First-principles data

crystal & symmetry & case & theory & density of states within about 0.4 eV of the Fermi level [states/eV per atom] \\
\hline
orthorhombic Cu$_{3}$Ge & - & - & DFT-PBEsol & 0.271 \\
AgAuC2O6 & R32 & 2 + 2 superlattice & DFT-r2SCAN & 0.498 \\